Simulation summary

At the r²SCAN on HSE06 geometries level, Zn on Al's site next to interstitial H in alpha-Al2O3 in R-3c (charge +2, spin 1, about C1 symmetry, nucleus: O with 4 Al at 1.87 to 2.02 Å, 2.49 Å from the atom with the most spin) (remark: in a test radical the isotropic part was over 25% off the all-electron value) shows a ¹⁷O isotropic hyperfine coupling constant of -11.9 MHz and an anisotropic part b of the ¹⁷O hyperfine interaction (A∥ = a_iso + 2b) of -12.5 MHz.
At the DD-PBE0 on HSE06 geometries level, the Sc-Sc pair (Sc_Hf–Sc_Hf) in baddeleyite-type hafnium dioxide (charge -1, spin 1/2, about C1 symmetry, nucleus: O with 2 Hf at 2.02 to 2.11 Å and 1 Sc at 2.06 Å, 2.77 Å from the atom with the most spin) (remark: this charge is never the stable one) shows a ¹⁷O isotropic hyperfine coupling constant of -5.61 MHz, an anisotropic part b of the ¹⁷O hyperfine interaction (A∥ = a_iso + 2b) of -5.37 MHz, a ¹⁷O quadrupolar coupling constant CQ of 0.66 MHz and a net spin within the atom's Voronoi cell of 0.030 electrons.